We ran rev-vdW-DF2 + harmonic transition-state theory on N diffusion into the Rh(111) surface (the most weakly bound atom of an adsorbed layer of 10.6 N atoms/nm² (6 per cell), with the others left on the surface, from its most stable site on the surface to that up to 2.15 Å deep) (remark: not checked against measurements; metastable, as a structure with two adatoms bonded lies lower; the saddle leads to a state with a displaced host atom) and found that its log10 of the rate constant in s⁻¹ (200 °C) is 1.5, its log10 of the rate constant in s⁻¹ (300 °C) is 3.5 and its log10 of the rate constant in s⁻¹ (400 °C) is 4.9. We ran transition-state theory on r2SCAN-D4//PBE0-D3(BJ) with Lindemann falloff on the gas-phase reaction cyclo[C(CH2CH3)CH2CH2CH2CH2CH] → cyclo[C(CH2CH3)CHCH2CH2CHCH] + H2 (remark: the same calculation in ωB97M-V missed its lab check on main-group rates) and found that its log10 of the rate constant in s⁻¹ (300 °C, in 100 Pa of N2) is -8.3. When outward diffusion of B at the Si-terminated C54-TiSi2(111) surface (axes a < b < c, 1.5 B atoms/nm², from its most stable site 2.15 to 4.3 Å deep to that up to 2.15 Å deep) is calculated with BEEF-vdW + harmonic transition-state theory on rescaled rev-vdW-DF2 geometries and vibrations (remark: not checked against measurements; the clean surface is partly reconstructed), the log10 of the rate constant in s⁻¹ (200 °C) is 1.8, the log10 of the rate constant in s⁻¹ (300 °C) is 3.8 and the log10 of the rate constant in s⁻¹ (400 °C) is 5.2. We ran transition-state theory on r2SCAN+rVV10 on the reaction Si-O + NH3 → Si-NH2 + H-O of one molecule with one Si-O bond in B/P co-doped amorphous silica (3 B and 2 P per 14 Si, Si₂₈B₆P₄O₇₅ supercell) (at one 1.65 Å bond picked for a low product, with the attacked Si bonded to 4 O, and the leaving O to 1 P and 1 Si at an angle of 137° to the bond) (remark: not checked against measurements; the glass is a bond-switching model; may be several orders of magnitude too high; rough, as the saddle's unstable mode wasn't resolved; no tunnelling or back reaction) and found that its log10 of the rate constant in s⁻¹ (once the molecule is beside the bond, 25 °C) is -2.3 and its log10 of the rate per bond in s⁻¹ (in equilibrium with the gas at 1 bar, 25 °C) is -7.6. When the reaction Si-O + H2O → Si-OH + H-O of one molecule with one Si-O bond in amorphous Si₃₆O₇₅H₆ cell representing SiO₂ with one OH per six silicon atoms (at one 1.61 Å bond picked as typical, with the attacked Si bonded to 4 O, and the leaving O to 2 Si at an angle of 171° to the bond) is calculated with transition-state theory on r2SCAN+rVV10 (remark: not checked against measurements; the glass is a bond-switching model; may be several orders of magnitude too high; rough, as the saddle's unstable mode wasn't resolved; no tunnelling or back reaction), the log10 of the rate constant in s⁻¹ (once the molecule is beside the bond, 25 °C) is -14.3 and the log10 of the rate per bond in s⁻¹ (in equilibrium with the gas at 1 bar, 25 °C) is -15.9. We ran rev-vdW-DF2 + harmonic transition-state theory on C migration (inward) at NiSi₂(111) (Si termination) (2.0 C atoms/nm², from its most stable site up to 2.58 Å deep to that 2.58 to 5.16 Å deep) (remark: not checked against measurements) and found that its log10 of the rate constant in s⁻¹ (200 °C) is 3.1, its log10 of the rate constant in s⁻¹ (300 °C) is 4.8 and its log10 of the rate constant in s⁻¹ (400 °C) is 6.0. When the gas-phase reaction CH3OH → HCHO + H2 is calculated with transition-state theory on ωB97M(2)//PBE0-D3(BJ) with Lindemann falloff (remark: the same calculation in ωB97M-V missed its lab check on main-group rates), the log10 of the rate constant in s⁻¹ (300 °C, in 100 Pa of N2) is -21.7. We ran RPBE + harmonic transition-state theory on rescaled rev-vdW-DF2 geometries and vibrations on H diffusion into the Al/Ni-terminated NiAl(110) surface (1.4 H atoms/nm², from its most stable site on the surface to that up to 2.15 Å deep, no tunneling) (remark: not checked against measurements) and found that its log10 of the rate constant in s⁻¹ (200 °C) is -0.5, its log10 of the rate constant in s⁻¹ (300 °C) is 1.9 and its log10 of the rate constant in s⁻¹ (400 °C) is 3.5. We ran transition-state theory on CCSD(T)//PBE0-D3(BJ) with Lindemann falloff on the gas-phase reaction cyclo[C(CH3)CH2CH2CH2CH] → cyclo[C(CH3)CHCH2CHCH] + H2 (remark: the same calculation in ωB97M-V missed its lab check on main-group rates) and found that its log10 of the rate constant in s⁻¹ (300 °C, in 100 Pa of N2) is -9.9. When the reaction Si-C + NH3 → Si-NH2 + H-C of one molecule with one Si-C bond in silicon oxycarbide (amorphous, 9 at% C, 0 at% H, model formula Si₄₂C₁₀O₆₄) (at one 2.05 Å bond picked for a low transition state, with the attacked Si bonded to 2 O and 2 C, and the leaving C to 4 Si at angles of 100°, 101° and 113° to the bond) is calculated with transition-state theory on r2SCAN+rVV10 (remark: not checked against measurements; the glass is a bond-switching model; may be several orders of magnitude too high; no tunnelling or back reaction), the log10 of the rate constant in s⁻¹ (once the molecule is beside the bond, 25 °C) is -1.8 and the log10 of the rate per bond in s⁻¹ (in equilibrium with the gas at 1 bar, 25 °C) is -1.8. We ran transition-state theory on ωB97M(2)//PBE0-D3(BJ) with Lindemann falloff on the gas-phase reaction SiI3OCH3 → SiIOCH3 + I2 (remark: the same calculation in ωB97M-V missed its lab check on main-group rates; the program warned about an electronic state) and found that its log10 of the rate constant in s⁻¹ (300 °C, in 100 Pa of N2) is -14.8. We ran transition-state theory on r2SCAN+rVV10 on the reaction Ta-O + H2O → Ta-OH + H-O of one molecule with one Ta-O bond in non-crystalline Ta₂O₅ (at one 2.06 Å bond picked for a low transition state, with the attacked Ta bonded to 5 O, and the leaving O to 2 Ta at an angle of 139° to the bond) (remark: not checked against measurements; a learned potential made the glass; other bonds change too; the search is unsure in glasses with a metal; includes the molecule's move from another atom, where it may react more easily; the attacked bond doesn't fully break; no tunnelling or back reaction) and found that its log10 of the rate constant in s⁻¹ (once the molecule is beside the bond, 400 °C) is 10.8 and its log10 of the rate constant in s⁻¹ (once the molecule is beside the bond, 900 °C) is 11.6. We ran RPBE + harmonic transition-state theory on rescaled rev-vdW-DF2 geometries and vibrations on outward nitrogen transport at the MoSi₂(112) surface (tetragonal phase, Si termination) (the most weakly bound atom of an adsorbed layer of 4.8 N atoms/nm² (4 per cell), with the others left on the surface, from its most stable site up to 2.15 Å deep to that on the surface) (remark: not checked against measurements) and found that its log10 of the rate constant in s⁻¹ (200 °C) is 9.1, its log10 of the rate constant in s⁻¹ (300 °C) is 9.8 and its log10 of the rate constant in s⁻¹ (400 °C) is 10.3. We ran transition-state theory on r2SCAN-D4//PBE0-D3(BJ) with Lindemann falloff on the gas-phase reaction SiH2F2 → SiHF + HF (remark: the same calculation in ωB97M-V missed its lab check on main-group rates; the saddle lies below the separated products) and found that its log10 of the rate constant in s⁻¹ (300 °C, in 100 Pa of N2) is -18.9. We ran transition-state theory on r2SCAN+rVV10 on the reaction Si-Si + HF → Si-F + H-Si of one molecule with one Si-Si bond in amorphous SiOₓ with x = 1.5 (modelled as Si44O66) (at one 2.34 Å bond picked as typical, with the attacked Si bonded to 2 O and 2 Si, and the leaving Si to 4 Si at angles of 96°, 97° and 104° to the bond) (remark: not checked against measurements; the glass is a bond-switching model; other bonds change too; may be several orders of magnitude too high; no tunnelling or back reaction) and found that its log10 of the rate constant in s⁻¹ (once the molecule is beside the bond, 25 °C) is -7.6 and its log10 of the rate per bond in s⁻¹ (in equilibrium with the gas at 1 bar, 25 °C) is -13.8. When inward diffusion of O at the Al-terminated γ-TiAl(110) surface (indices of the four-atom cell, 1.5 O atoms/nm², from its most stable site on the surface to that up to 2.15 Å deep) is calculated with RPBE + harmonic transition-state theory on rescaled rev-vdW-DF2 geometries and vibrations (remark: not checked against measurements), the log10 of the rate constant in s⁻¹ (200 °C) is -5.4, the log10 of the rate constant in s⁻¹ (300 °C) is -2.2 and the log10 of the rate constant in s⁻¹ (400 °C) is 0.0. We ran rev-vdW-DF2 + harmonic transition-state theory on inward diffusion of H at the Ru(10-10) surface (1.4 H atoms/nm², from its most stable site on the surface to that up to 2.15 Å deep, no tunneling) and found that its log10 of the rate constant in s⁻¹ (200 °C) is -0.4, its log10 of the rate constant in s⁻¹ (300 °C) is 1.9 and its log10 of the rate constant in s⁻¹ (400 °C) is 3.5. We ran transition-state theory on ωB97M-V with Lindemann falloff on the gas-phase reaction SiClI3 → SiClI + I2 (remark: this method missed its lab check on main-group rates; spin-contaminated) and found that its log10 of the rate constant in s⁻¹ (300 °C, in 100 Pa of N2) is -13.9. When inward diffusion of H at the ferromagnetic Co(0001) surface (2.1 H atoms/nm², from its most stable site up to 2.15 Å deep to that 2.15 to 4.3 Å deep, no tunneling) is calculated with r2SCAN+rVV10 + harmonic transition-state theory on rescaled rev-vdW-DF2 geometries and vibrations, the log10 of the rate constant in s⁻¹ (200 °C) is 6.8, the log10 of the rate constant in s⁻¹ (300 °C) is 7.9 and the log10 of the rate constant in s⁻¹ (400 °C) is 8.7. When the gas-phase reaction CH3N(CH3)CH2CH2NCH2 → HN(CH3)2 + CH2CHNCH2 is calculated with transition-state theory on ωB97M-V//PBE0-D3(BJ) with Lindemann falloff (remark: this method missed its lab check on main-group rates), the log10 of the rate constant in s⁻¹ (300 °C, in 100 Pa of N2) is -7.8. We ran transition-state theory on ωB97M(2)//PBE0-D3(BJ) with Lindemann falloff on the gas-phase reaction Al(iPr-amd)(C2H5)2 → AlH(iPr-amd)(C2H5) + C2H4 (iPr-amd: N,N'-diisopropylacetamidinate) (remark: the same calculation in ωB97M-V missed its lab check on main-group rates) and found that its log10 of the rate constant in s⁻¹ (300 °C, in 100 Pa of N2) is -7.4. We ran transition-state theory on r2SCAN+rVV10 on the reaction Si-O + NH3 → Si-NH2 + H-O of one molecule with one Si-O bond in organosilicate glass (SiCOH) with two methyl groups to three Si (modelled as Si27C18O45H54) (at one 1.64 Å bond picked for a low transition state, with the attacked Si bonded to 3 O and 1 C, and the leaving O to 2 Si at an angle of 130° to the bond) (remark: not checked against measurements; the glass is a bond-switching model; may be several orders of magnitude too high; no tunnelling or back reaction) and found that its log10 of the rate constant in s⁻¹ (once the molecule is beside the bond, 25 °C) is -9.0 and its log10 of the rate per bond in s⁻¹ (in equilibrium with the gas at 1 bar, 25 °C) is -12.8. When F migration (inward) at CoSi₂(111) (Si termination) (the most weakly bound atom of an adsorbed layer of 4.0 F atoms/nm² (2 per cell), with the others left on the surface, from its most stable site on the surface to that up to 2.58 Å deep) is calculated with r2SCAN+rVV10 + harmonic transition-state theory on rescaled rev-vdW-DF2 geometries and vibrations (remark: not checked against measurements; the thin clean slab is slightly more stable with its upper planes slid), the log10 of the rate constant in s⁻¹ (200 °C) is -38.8, the log10 of the rate constant in s⁻¹ (300 °C) is -29.9 and the log10 of the rate constant in s⁻¹ (400 °C) is -23.6. When the reaction P=O + NH3 → P(NH2)-OH of one molecule with one P=O bond in phosphosilicate glass (PSG) with P:Si = 1:8 (Si₃₂P₄O₇₄ model) (at one 1.45 Å bond picked as typical, with the attacked P bonded to 4 O, and the double bond's O to 1 P) is calculated with transition-state theory on r2SCAN+rVV10 (remark: not checked against measurements; the glass is a bond-switching model; may be several orders of magnitude too high; no tunnelling or back reaction), the log10 of the rate constant in s⁻¹ (once the molecule is beside the bond, 25 °C) is -18.9 and the log10 of the rate per bond in s⁻¹ (in equilibrium with the gas at 1 bar, 25 °C) is -18.9. We ran transition-state theory on r2SCAN+rVV10 on the reaction Si-O + HF → Si-F + H-O of one molecule with one Si-O bond in non-crystalline Zn₂SiO₄ (at one 1.63 Å bond picked as typical, with the attacked Si bonded to 4 O, and the leaving O to 1 Si and 2 Zn at angles of 122° and 129° to the bond) (remark: not checked against measurements; a learned potential made the glass; other bonds change too; may be several orders of magnitude too high; the search is unsure in glasses with a metal; the molecule is no longer intact at the start; rough, as the saddle's unstable mode wasn't resolved; a higher saddle may lie on the way; no tunnelling or back reaction) and found that its log10 of the rate constant in s⁻¹ (once the molecule is beside the bond, 25 °C) is 11.0. We ran transition-state theory on PBE0-D3(BJ) with Lindemann falloff on the gas-phase reaction SiI3OC(CH3)(CHC(CH3)(O)) → CH3C(O)CHCCH2 + SiI3OH (remark: the same calculation in ωB97M-V missed its lab check on main-group rates) and found that its log10 of the rate constant in s⁻¹ (300 °C, in 100 Pa of N2) is -13.8. When inward diffusion of H at the Al-terminated Al3Ta(110) surface (the most weakly bound atom of an adsorbed layer of 10.0 H atoms/nm² (7 per cell), with the others left on the surface, from its most stable site up to 2.15 Å deep to that 2.15 to 5 Å deep, no tunneling) is calculated with rev-vdW-DF2 + harmonic transition-state theory (remark: not checked against measurements; a lower route may have been missed), the log10 of the rate constant in s⁻¹ (200 °C) is 2.7, the log10 of the rate constant in s⁻¹ (300 °C) is 4.5 and the log10 of the rate constant in s⁻¹ (400 °C) is 5.9. When the gas-phase reaction AlH2(hfac) → Al(hfac) + H2 (hfac: hexafluoroacetylacetonate) is calculated with transition-state theory on ωB97M-V with Lindemann falloff (remark: this method missed its lab check on main-group rates; the program warned about an electronic state), the log10 of the rate constant in s⁻¹ (300 °C, in 100 Pa of N2) is -16.2. We ran rev-vdW-DF2 + harmonic transition-state theory on inward diffusion of H at the stepped Mo(321) surface (the most weakly bound atom of an adsorbed layer of 14.4 H atoms/nm² (8 per cell), with the others left on the surface, from its most stable site on the surface to that up to 2.15 Å deep, no tunneling) (remark: not checked against measurements) and found that its log10 of the rate constant in s⁻¹ (200 °C) is 3.1, its log10 of the rate constant in s⁻¹ (300 °C) is 4.9 and its log10 of the rate constant in s⁻¹ (400 °C) is 6.1. When the reaction Si-O + HF → Si-F + H-O of one molecule with one Si-O bond in organosilicate glass (SiCOH) with 25% of its bridges as Si-CH₂-Si (Si₃₂C₁₆O₄₈H₃₂ model) (at one 1.63 Å bond picked as typical, with the attacked Si bonded to 4 O, and the leaving O to 2 Si at an angle of 144° to the bond) is calculated with transition-state theory on r2SCAN+rVV10 (remark: not checked against measurements; the glass is a bond-switching model; may be several orders of magnitude too high; the highest of 2 saddles; rough, as the saddle's unstable mode wasn't resolved; no tunnelling or back reaction), the log10 of the rate constant in s⁻¹ (once the molecule is beside the bond, 25 °C) is -14.7 and the log10 of the rate per bond in s⁻¹ (in equilibrium with the gas at 1 bar, 25 °C) is -14.7. We ran transition-state theory on ωB97M-V//PBE0-D3(BJ) with Lindemann falloff on the gas-phase reaction Rh(cod)Cp → Rh(cyclo[CH2CH2CHCHCH2CHCHCH]) + CpH (cod: 1,5-cyclooctadiene) (remark: this method missed its lab check on main-group rates; the saddle lies below the separated products; a ground state's spin is unsure) and found that its log10 of the rate constant in s⁻¹ (300 °C, in 100 Pa of N2) is -20.1. When out-diffusion of carbon at the stepped (211) surface of iridium (1.4 C atoms/nm², from its most stable site up to 2.15 Å deep to that on the surface) is calculated with rev-vdW-DF2 + harmonic transition-state theory, the log10 of the rate constant in s⁻¹ (200 °C) is 12.5, the log10 of the rate constant in s⁻¹ (300 °C) is 12.6 and the log10 of the rate constant in s⁻¹ (400 °C) is 12.6.